Calculations on the reaction P=O + H2O → P(OH)-OH of one molecule with one P=O bond in phosphosilicate glass (PSG) with P:Si = 1:8 (Si<sub>32</sub>P<sub>4</sub>O<sub>74</sub> model) (minimum encountered when sampling such bonds) with r2SCAN on r2SCAN+rVV10 geometries (remark: the same calculation in r2SCAN+rVV10 missed its lab check on reaction energies; the glass is a bond-switching model) yield an energy change on reaction, starting from the free gas and the gas-free glass (negative when favoured) of 0.06 eV.

With optB88-vdW//rev-vdW-DF2, we obtain for splitting of chemisorbed Al(C<sub>2</sub>H<sub>5</sub>)Br<sub>2</sub> into adsorbed Al(C<sub>2</sub>H<sub>5</sub>)Br and a bromine adatom on Al-terminated Al<sub>3</sub>Ti(110) (remark: this method puts whole depositions too far uphill) a reaction energy relative to isolated adsorbed species, without coadsorbate interactions of 0.14 eV.